{"formula": "amorphous phase of In-Ga-Zn-O with 1:3:6 cation stoichiometry", "case": "O atom (bonded to 2 Ga and 1 Zn at 1.86 to 2.02 Å), defect-free, melt-quenched sample 7", "xc": "HSE06 on r²SCAN geometries", "remark": "such values missed their lab check; a learned potential made the glass", "nuclear quadrupole coupling constant C_Q of ¹⁷O [MHz]": 5.99}
{"formula": "amorphous phase of In-Ga-Zn-O with 1:4:1 cation stoichiometry", "case": "O atom (bonded to 1 In, 1 Ga and 2 Zn; 3.86 Å from the defect) at interstitial H (charge -1; as a hydroxyl; nearest metals Zn at 2.4 Å, Ga at 2.5 Å, In at 2.6 Å, Zn at 2.7 Å and Zn at 2.7 Å)", "xc": "r2SCAN", "remark": "such values missed their lab check; a learned potential made the glass; it may ionize in a larger cell; metals trap two of the electrons, and in HSE06 such forms are almost never as stable as charge +1; the sign means little, as η is near 1", "nuclear quadrupole coupling constant C_Q of ¹⁷O [MHz]": -1.59, "quadrupole asymmetry parameter η": 0.98}
{"formula": "amorphous ternary oxide containing gallium and zinc in a mole ratio of 1 to 1", "case": "O atom (bonded to 2 Ga and 1 Zn; 2.68 Å from the defect) at interstitial H (charge -1; as a hydroxyl; nearest metals Zn at 2.4 Å, Ga at 2.4 Å, Zn at 2.4 Å, Zn at 2.6 Å and Ga at 3.2 Å)", "xc": "LAK on r²SCAN geometries", "remark": "such values missed their lab check; a learned potential made the glass; metals trap two of the electrons; includes a lasting rearrangement of the glass", "nuclear quadrupole coupling constant C_Q of ¹⁷O [MHz]": 4.70}
{"formula": "Ga2O3 (amorphous)", "case": "O atom (bonded to 3 Ga; 3.00 Å from the defect) at an O vacancy (charge +2; the missing O was bonded to 3 Ga; nearest metals Ga at 2.3 Å, Ga at 2.3 Å, Ga at 2.5 Å, Ga at 3.1 Å and Ga at 3.1 Å)", "xc": "HSE06 on r²SCAN geometries", "remark": "such values missed their lab check; a learned potential made the glass", "nuclear quadrupole coupling constant C_Q of ¹⁷O [MHz]": 5.14}